Within HSE06, a Si atom (bonded to 3 C at 1.89 to 1.95 Å and 1 Si at 2.46 Å; 1.8 Å from the defect's centre; 6.7 Å into the 4H-SiC from the interface) at a C vacancy (charge -2; 6.9 Å into the 4H-SiC from the interface) in a stack of SiO2 on 4H-SiC(11-20) (remark: one small model of the interface) is found to have a ground-state IAO charge of Si of 0.63 e.